{"compound": "ordered InSe0.5S0.5", "system": "2D slab, two layers, parallel, Se over a hollow", "method": "LDA", "computed lowest direct band-gap energy E_dir [eV]": 1.044}
{"compound": "cubic Laves phase HfZn2", "method": "PBEsol", "remark": "doubtful", "density of electronic states g(E) within roughly 0.4 eV on either side of the Fermi level [states/eV per atom]": 0.911}
{"compound": "ordered InP0.5As0.5", "space_group": "P-4m2", "method": "GFN1-xTB (tight binding)", "mean atomic volume [Å3/atom]": 27.2}
{"compound": "S2Sn", "system": "2D slab, two layers, parallel, S over Sn", "method": "PBE+D3(BJ)", "unit-cell parameter a [Å]": 3.666, "mean nearest-neighbour (NN) spacing [Å]": 2.583, "thickness t measured between outermost atomic centres [Å]": 8.905, "center-to-center interlayer distance [Å]": 5.942}